Calculated properties

According to r2SCAN + spin-orbit coupling, electrons in LaY3Sc4O12 (space group Pm) has a thermopower S with 1e+18 carriers/cm³ at 900 K of -782 μV/K, a thermopower S with 1e+19 carriers/cm³ at 900 K of -584 μV/K, a thermopower S with 1e+20 carriers/cm³ at 900 K of -386 μV/K and a thermopower S with 1e+21 carriers/cm³ at 900 K of -193 μV/K.
At the r2SCAN+rVV10 and r2SCAN level, MgHg3Te4 (space group P-43m) shows a position of the strongest infrared absorption band of 249 cm⁻¹, an integrated intensity of the strongest infrared absorption band of 548 km/mol, a total infrared absorption intensity of 1402 km/mol and a frequency of the highest polar LO mode of 256 cm⁻¹.
According to r²SCAN, Tb2TiO5 (space group Pnma) has an ε_s of 14.8.
According to r2SCAN+rVV10, Ba3Se2S (space group P-3m1) (at 600 K) has a κ_ph of 2.6 W/m-K, a phonon thermal conductivity of the isotopically pure crystal of 2.6 W/m-K, a κ_L at 100 nm grain size of 2.0 W/m-K, a lattice thermal diffusivity (D_lat) of 2.2 mm²/s, a volumetric heat capacity at constant volume of 1.18 MJ/(m³ K) and a heat-capacity-weighted phonon–phonon linewidth in per cent of frequency of 3.7.
At the r2SCAN+rVV10 level, Cs2IrOCl5 (space group Cmcm) shows a cesium phonon band centre of 59 cm⁻¹, an iridium phonon band centre of 147 cm⁻¹, an oxygen phonon band centre of 395 cm⁻¹ and a chlorine phonon band centre of 182 cm⁻¹.
According to r2SCAN + spin-orbit coupling, TeS2 (space group C2) has a Seebeck coefficient α (undoped, direction of maximum σ, T = 600 K) of 774 μV/K, a Seebeck coefficient α (undoped, direction of maximum σ, T = 900 K) of 447 μV/K, a Seebeck coefficient α without doping (second most conductive axis, T = 600 K) of -2 μV/K, a Seebeck coefficient α without doping (second most conductive axis, T = 900 K) of 8 μV/K, a zero-doping Seebeck coefficient at 600 K in the third most conductive principal direction of 301 μV/K and a zero-doping Seebeck coefficient at 900 K in the third most conductive principal direction of 245 μV/K.
At the r²SCAN level, BaSm2PdO5 (space group P4/mbm) (at 300 K) shows a κ_ph of 3.2 W/m-K, a phonon thermal conductivity of the isotopically pure crystal of 3.3 W/m-K, a κ_L at 100 nm grain size of 2.6 W/m-K, a lattice thermal diffusivity (D_lat) of 1.3 mm²/s, a volumetric heat capacity at constant volume of 2.40 MJ/(m³ K) and a heat-capacity-weighted phonon–phonon linewidth in per cent of frequency of 2.8.
At the r²SCAN level, Li2HfF6 (space group P-31m) shows a maximum phonon frequency of 607 cm⁻¹, a zone-center wavenumber ν_LO of the highest longitudinal mode of 607 cm⁻¹, a first moment of the normalized phonon density of states of 297 cm⁻¹, a Debye temperature θ_D from the average phonon frequency of 570 K, a largest gap in the phonon spectrum of 7 cm⁻¹ and an energy of zero-point lattice vibrations of 55.3 meV atom⁻¹.